Simulation summary

With HSE06 hybrid DFT, we obtain for Cl4CsTlZn (space group I4mm) a formation energy of -1.46 eV per atom. With DFT-LDA, we obtain for SSn3Te5 (space group P3m1) a formation energy of -0.15 eV per atom. With PET-OMAD-S (machine-learned potential), we obtain for ordered Mg0.2Cd0.8S (space group R3m) a formation energy of -0.79 eV per atom. Calculations on AuK5O2Te (space group P4/mmm) with PBEsol+D3 yield a formation energy of -1.05 eV per atom. With MS-B86bl, we obtain for FeTaTe3 (space group P21/m) (remark: doubtful: it includes the strain energy of another functional's geometry) a formation energy of -0.26 eV per atom. Calculations on ZrCo2BSi (space group I4mm) with TM yield a formation energy of -0.79 eV per atom. With SCAN, we obtain for In3Sb2 (space group P-3m1) a formation energy of -0.04 eV per atom. Calculations on ordered KMg0.5Zn0.5AuSe2 (space group C222) with DFT (PBEsol) yield a formation energy of -0.77 eV per atom. With r²SCAN-L, we obtain for Zr3NbAg2 (space group P4/mmm) a formation energy of 0.03 eV per atom. Calculations on Cd5STe4 (space group Imm2) with PBEsol+D3 (remark: doubtful: it includes the strain energy of another functional's geometry) yield a formation energy of -0.34 eV per atom. With r2SCAN meta-GGA, we obtain for ordered Mg0.25Zn0.75Se0.5Te0.5 (space group P3m1) a formation energy of -0.77 eV per atom. Calculations on AgHfZr (space group P4/nmm) with SG4 yield a formation energy of -0.05 eV per atom. With r²SCAN+D3(BJ), we obtain for LaYGeMoO8 (space group I-4) a formation energy of -2.91 eV per atom. Calculations on CoCuAl2 (space group Imm2) with PET-OMat-S (machine-learned potential) yield a formation energy of -0.33 eV per atom. Calculations on Na2In2S3Te (space group C2) with SevenNet-0+D3(BJ) (machine-learned potential) (remark: doubtful: it relaxed to a cell whose proportions differ from the given one's by over 8%) yield a formation energy of -0.84 eV per atom. Calculations on ordered SnS1.5Te0.5 (space group P3m1) with BEEF-vdW (remark: doubtful: it relaxed to a cell whose proportions differ from the given one's by over 8%) yield a formation energy of -0.30 eV per atom.